Compound	Case	Method	Remark	Result
organosilicate glass (SiCOH) with CH3/Si = 1 (Si₂₂C₂₂O₃₃H₆₆ model)	reaction Si-CH3 + CH3OH → Si-OCH3 + CH4 of one molecule with one Si-CH3 bond, at one 1.85 Å bond picked for a low product, with the attacked Si bonded to 3 O and 1 C, and the leaving C to 3 H and 1 Si at angles of 111°, 111° and 112° to the bond	PBE0-D3(BJ) on r²SCAN+rVV10 geometries	the glass is a bond-switching model	calculated zone-center band gap of the bare supercell before adding the molecule 7.66 eV; calculated HOMO–LUMO gap of the reactant-complex cell at Γ 7.58 eV; calculated Γ-point band gap of the cell at the transition state 7.17 eV; calculated supercell band gap at Γ in the product state 7.71 eV
trigonally bonded (sp²) a-BN	reaction B-N + HCl → B-Cl + H-N of one molecule with one B-N bond, at one 1.44 Å bond picked for a low transition state, with the attacked B bonded to 3 N, and the leaving N to 3 B at angles of 106° and 112° to the bond	PBE0-D3(BJ) on r²SCAN+rVV10 geometries	the glass is a bond-switching model; the highest of 2 saddles	calculated Γ-point band gap of the cell at the transition state 4.01 eV
amorphous La2Si2O7	reaction Si-O + HBr → Si-Br + H-O of one molecule with one Si-O bond, at one 1.66 Å bond picked as typical, with the attacked Si bonded to 4 O, and the leaving O to 2 Si at an angle of 118° to the bond	PBE0-D3(BJ) on r²SCAN+rVV10 geometries	a learned potential made the glass	calculated zone-center band gap of the bare supercell before adding the molecule 6.96 eV; calculated HOMO–LUMO gap of the reactant-complex cell at Γ 6.81 eV; calculated supercell band gap at Γ in the product state 6.77 eV
SiBCN (amorphous, 8 at% H, model formula Si₂₈B₂₄N₅₄C₈H₁₀)	reaction Si-N + CH3OH → Si-OCH3 + H-N of one molecule with one Si-N bond, at one 1.78 Å bond picked as typical, with the attacked Si bonded to 4 N, and the leaving N to 3 Si at angles of 111° and 122° to the bond	PBE0-D3(BJ) on r²SCAN+rVV10 geometries	the glass is a bond-switching model; this glass's gap and easiest reactions may be those of defects	calculated zone-center band gap of the bare supercell before adding the molecule 4.30 eV; calculated HOMO–LUMO gap of the reactant-complex cell at Γ 4.36 eV; calculated Γ-point band gap of the cell at the transition state 4.34 eV; calculated supercell band gap at Γ in the product state 4.30 eV
non-crystalline ZnSnO₃	reaction Sn-O + HF → Sn-F + H-O of one molecule with one Sn-O bond, at one 1.96 Å bond picked as typical, with the attacked Sn bonded to 5 O, and the leaving O to 1 Sn and 2 Zn at angles of 110° and 112° to the bond	PBE0-D3(BJ) on r²SCAN+rVV10 geometries	a learned potential made the glass	calculated zone-center band gap of the bare supercell before adding the molecule 3.13 eV
non-crystalline Zr₂Al₂O₇	reaction Al-O + H2 → Al-H + H-O of one molecule with one Al-O bond, at one 2.08 Å bond picked as typical, with the attacked Al bonded to 5 O, and the leaving O to 2 Al and 2 Zr at angles of 91°, 94° and 109° to the bond	PBE0-D3(BJ) on r²SCAN+rVV10 geometries	a learned potential made the glass; a higher saddle may lie on the way	calculated Γ-point band gap of the cell at the transition state 6.22 eV
non-crystalline TiSi₂O₆	reaction Ti-O + NH3 → Ti-NH2 + H-O of one molecule with one Ti-O bond, at one 1.79 Å bond picked as typical, with the attacked Ti bonded to 5 O, and the leaving O to 2 Ti at an angle of 120° to the bond	PBE0-D3(BJ) on r²SCAN+rVV10 geometries	a learned potential made the glass; the attacked bond doesn't fully break	calculated supercell band gap at Γ in the product state 5.67 eV
non-crystalline LaAlO₃	reaction La-O + HBr → La-Br + H-O of one molecule with one La-O bond, at one 2.32 Å bond picked for a low product, with the attacked La bonded to 6 O, and the leaving O to 4 La at angles of 108°, 112° and 126° to the bond	PBE0-D3(BJ) on r²SCAN+rVV10 geometries	a learned potential made the glass	calculated zone-center band gap of the bare supercell before adding the molecule 6.00 eV